First-principles data

| compound | space group | functional | result |
|---|---|---|---|
| rhombohedral Li1 S2 Y1 | R-3m | WC | polycrystalline shear modulus in the Voigt-Reuss-Hill approximation 34.96 GPa; polycrystalline Young's modulus (Hill) 85.97 GPa; elastic stiffness c11 123.6 GPa; elastic stiffness c12 32.34 GPa; elastic stiffness c13 25.44 GPa |
| BAl2P2As | I-4m2 | PET-OMat-S+D3(BJ) (machine-learned potential) | polycrystalline shear modulus in the Voigt-Reuss-Hill approximation 52.46 GPa; polycrystalline Young's modulus (Hill) 133.9 GPa; elastic stiffness c11 176.3 GPa; elastic stiffness c12 40.50 GPa; elastic stiffness c13 72.11 GPa; elastic stiffness c33 178.9 GPa |
| cubic Hf1 Zn3 | Fm-3m | PET-OMat-S (machine-learned potential) | polycrystalline shear modulus in the Voigt-Reuss-Hill approximation 20.41 GPa; polycrystalline Young's modulus (Hill) 57.13 GPa; elastic stiffness c11 130.8 GPa; elastic stiffness c12 65.66 GPa; elastic stiffness c13 88.31 GPa; elastic stiffness c33 109.5 GPa |
| cubic Pb1 Sn3 Te4 | Pm-3m | PET-OMAD-S (machine-learned potential) | polycrystalline shear modulus in the Voigt-Reuss-Hill approximation 21.30 GPa; polycrystalline Young's modulus (Hill) 54.69 GPa; highest Γ-point phonon frequency of the simulation cell 85.81 1/cm; ΔH_mix relative to PbTe (Fm-3m) and SnTe (Fm-3m) 4.108 meV per atom; Poisson's ratio (Hill) 0.284; polycrystalline longitudinal sound velocity 3.165 km/s |